Simulation summary

## short-circuited TiN(001)/PbZr0.5Ti0.5O3(001)/TiN(001) heterostructure with PbZr0.5Ti0.5O3 in the tetragonal P4mm phase, 16 cation planes thick, ending in (Zr,Ti)O2 below and PbO above, ordered alloy, rock-salt TiN strained to fit the film, abrupt single-domain model, polarized toward the top interface
r²SCAN+rVV10 results
remark: not checked against measurements; the electrode is strained by up to 5.5%
polarization perpendicular to the film for the geometry of its central layers, taken at zero electric field: 85.2 μC/cm²
out-of-plane strain at the film centre with respect to bulk constrained to the same in-plane lattice: 0.1 %

## FE HfO2(111) (Pca2_1) between (111)-oriented palladium plates with no voltage across them, sharp-interface monodomain model, 6 cation planes, fcc Pd strained to the film's in-plane cell, cubic fluorite reference for P
r²SCAN+rVV10 results
remark: not checked against measurements
out-of-plane polarization change ΔPz from cubic fluorite to the film-center structure at zero field: 30.2 μC/cm²
displacement field D in the middle of the film: 29.7 μC/cm²
out-of-plane strain at the film centre with respect to bulk constrained to the same in-plane lattice: 0.1 %
average out-of-plane polar cation–anion displacement in the bulk: 0.17 Å

## a shorted capacitor of wurtzite Al0.86B0.14N (0001) between N-ended MoN(0001) electrodes, 8 cation planes thick, ordered alloy with zigzag chains of the rarer cation, NiAs-type MoN strained to fit the film, abrupt single-domain model
r²SCAN+rVV10 results
remark: not checked against measurements; the electrode is strained by up to 6.4%; an electrode reconstructed
polarisation perpendicular to the film for its central atomic structure at E = 0, relative to the h-BN-like layered phase: 133.7 μC/cm²
out-of-plane strain at the film centre with respect to bulk constrained to the same in-plane lattice: -0.2 %

## Pt(001)/P4mm-BaTiO3(001)/Pt(001) junction in short circuit, 17-cation-plane film, BaO-ended, fcc Pt epitaxially strained to the film, abrupt interfaces, one polar domain, outermost cation layer at the top interface 100 % Sr, positive bound charge at the top interface
r²SCAN+rVV10 results
remark: not checked against measurements
polarization perpendicular to the film for the geometry of its central layers, taken at zero electric field: 33.7 μC/cm²
displacement field D in the middle of the film: 33.5 μC/cm²
out-of-plane strain at the film centre with respect to bulk constrained to the same in-plane lattice: 0.0 %
average out-of-plane polar cation–anion displacement in the bulk: 0.14 Å

## ferroelectric Pca2_1 ZrO2(111) film sandwiched between Ru(0001) electrodes under short-circuit conditions, 6 cation planes thick, hcp Ru strained to fit the film, abrupt single-domain model, polarization counted from cubic fluorite, with 1/2 H added for each outermost cation at its top interface, polarized away from the top interface
r²SCAN+rVV10 results
remark: not checked against measurements
out-of-plane polarization change ΔPz from cubic fluorite to the film-center structure at zero field: 34.4 μC/cm²
displacement field D in the middle of the film: 34.8 μC/cm²
out-of-plane strain at the film centre with respect to bulk constrained to the same in-plane lattice: 0.0 %
average out-of-plane polar cation–anion displacement in the bulk: 0.17 Å